Within PBEsol, the rhombohedral PtAg(10-11) surface (No. 166) (7.2 Å film) is found to have a vacuum work function of 5.03 eV.
the orthorhombic YScSb2(100) surface (No. 59) (8.4 Å film) was studied in PBEsol, where its vacuum work function equals 4.06 eV.
Within r2SCAN, the (010) surface of MgY3Ir2RhZn2 (Amm2) (6.2 Å film) is found to have a vacuum work function of 3.15 eV.
Within r2SCAN, the (100) surface of ScAuAg (P4/nmm) (8.8 Å film) is found to have a vacuum work function of 3.84 eV.
the cubic HfAgCuIn(110) surface (No. 216) (13.8 Å film) was studied in r2SCAN (remark: doubtful: the cells may differ in a second way, such as a distortion that only some of them made, so their differences needn't come from the stated change), where its vacuum work function equals 4.28 eV.
Within AM05, the rhombohedral Pt3Cu(11-20) surface (No. 166) (6.8 Å film) is found to have a vacuum work function of 4.80 eV.
Within mBEEF, the tetragonal Ti2FePt(110) surface (No. 123) (6.0 Å film) is found to have a vacuum work function of 4.51 eV.
A sheet of 1T-NbTe2 (P-3m1) (1 layer) was studied in HSE06+D3(BJ), where its vacuum work function equals 4.75 eV.